r2SCAN ΔSCF on r2SCAN+rVV10 geometries run on clean Si(100)-p(2×2) with buckled dimers, C atom (bonded to 3 C and N; C-C 1.52 to 1.53 Å, C-N 1.55 Å) of intact adsorbed SiH2(NHtBu)2, 0.42 nm⁻² coverage (remark: its lab check passed, but had no case like this; at best metastable, as a reacted form is lower) finished: C 1s core ionization energy (relative to the vacuum level of the surface with no adsorbate, calibrated using one experimental peak) = 291.60 eV
RPBE ΔSCF on r2SCAN+rVV10 geometries run on adsorbate-free Cu(111), C atom (bonded to 3 H and C; one of 4 alike) of intact adsorbed Zr(NEtMe)4, 0.67 nm⁻² coverage (remark: its lab check passed, but had no case like this; the hole is probably overscreened in this small cell; a charge-transfer final state, so the main line may lie higher) finished: C 1s binding energy (referenced to the Fermi level, calibrated to one measured line) = 285.64 eV
PBEsol ΔSCF on r2SCAN+rVV10 geometries run on clean (1̄11) face of ZrO₂ in the monoclinic phase, C atom (bonded to 3 H and N; one of 4 alike) of intact adsorbed Zr(NEtMe)4, 0.75 nm⁻² coverage (remark: its lab check passed, but had no case like this) finished: C 1s core ionization energy (relative to the vacuum level of the surface with no adsorbate, calibrated using one experimental peak) = 290.09 eV
PBEsol ΔSCF on r2SCAN+rVV10 geometries run on bare β-Si3N4(10-10), C atom (bonded to 2 C and N) of intact adsorbed aniline, coverage 0.76 per nm² (remark: its lab check passed, but had no case like this; at best metastable, as a reacted form is lower; a bond of the surface opens; less sure, as electrons probably drifted into a level that the hole pulls down) finished: C 1s core ionization energy (relative to the vacuum level of the surface with no adsorbate, calibrated using one experimental peak) = 292.91 eV
HSE06 ΔSCF on r2SCAN+rVV10 geometries run on hydroxylated monoclinic HfO₂(001) surface (7.6 bridging OH/nm²), C atom (in C2H5Zn; bonded to 3 H and C) of the adsorbed product of the step O-H* + ZnEt2 → O-ZnEt* + C2H6, 0.95 nm⁻² coverage (remark: its lab check passed, but had no case like this; the product may have lower forms) finished: C 1s core ionization energy (relative to the vacuum level of the surface with no adsorbate, calibrated using one experimental peak) = 289.37 eV
r2SCAN ΔSCF on r2SCAN+rVV10 geometries run on hydroxylated anatase TiO2(001), with 4.7 terminal OH per nm², C atom (bonded to 3 H and N; 2.0 Å above the adsorbate-free surface's top heavy atom; one of 2 alike) of intact adsorbed HfCp(NMe2)3, coverage 0.78 per nm² (remark: its lab check passed, but had no case like this; the real surface's full reconstruction is left out; at best metastable, as a reacted form is lower) finished: C 1s core ionization energy (relative to the vacuum level of the surface with no adsorbate, calibrated using one experimental peak) = 290.28 eV
HSE06 ΔSCF on r2SCAN+rVV10 geometries run on F-terminated amorphous SiO₂ (4.1 F nm⁻²), C atom (bonded to H and 2 N; C-N 1.31 to 1.36 Å) of intact adsorbed 1,2,4-triazole, 0.69 nm⁻² coverage (remark: its lab check passed, but had no case like this; one small patch, and a learned potential made the glass; the surface is metastable, as it has a lower form) finished: C 1s core ionization energy (relative to the vacuum level of the surface with no adsorbate, calibrated using one experimental peak) = 293.28 eV
PBEsol ΔSCF on r2SCAN+rVV10 geometries run on adsorbate-free Ru(0001), C atom (bonded to 3 H and C; one of 6 alike) of intact adsorbed 2,2,6,6-tetramethyl-3,5-heptanedione (enol), 0.63 nm⁻² coverage (remark: its lab check passed, but had no case like this) finished: C 1s binding energy (referenced to the Fermi level, calibrated to one measured line) = 283.93 eV
RPBE ΔSCF on r2SCAN+rVV10 geometries run on bare Mo(110), C atom (in CO; bonded to O, and to 3 Mo of the surface) of the adsorbed product of the step CCTBA → CO* + C11H10Co2O5* (CCTBA dissociates at its Co-C bond), coverage 0.89 per nm² (remark: its lab check passed, but had no case like this; the product may have lower forms) finished: C 1s binding energy (referenced to the Fermi level, calibrated to one measured line) = 284.53 eV
PBEsol ΔSCF on r2SCAN+rVV10 geometries run on bare Al(111), C atom (in C11H10Co2O5; bonded to H, C and 2 Co) of the adsorbed product of the step CCTBA → CO* + C11H10Co2O5* (CCTBA dissociates at its Co-C bond), coverage 0.91 per nm² (remark: its lab check passed, but had no case like this; the product may have lower forms; a charge-transfer final state, so the main line may lie higher) finished: C 1s binding energy (referenced to the Fermi level, calibrated to one measured line) = 284.40 eV
HSE06 ΔSCF on r2SCAN+rVV10 geometries run on a-Al₂O₃ (7.2 OH/nm²), C atom (bonded to 3 H and C; one of 8 alike) of intact adsorbed Hf(NEt2)4, 0.45 nm⁻² coverage (remark: its lab check passed, but had no case like this; one small patch, and a learned potential made the glass; the surface is metastable, as it has a lower form; at best metastable, as a reacted form is lower) finished: C 1s core ionization energy (relative to the vacuum level of the surface with no adsorbate, calibrated using one experimental peak) = 289.09 eV
PBEsol ΔSCF on r2SCAN+rVV10 geometries run on clean Ge(100)-p(2×2) with buckled dimers, C atom (in C8H13Pt; bonded to 3 C and Pt) of reacted Pt(MeCp)Me3 (split into C8H13Pt (on Ge) and CH3 (on Ge)), 0.78 nm⁻² coverage (remark: its lab check passed, but had no case like this; other products may be lower) finished: C 1s core ionization energy (relative to the vacuum level of the surface with no adsorbate, calibrated using one experimental peak) = 289.88 eV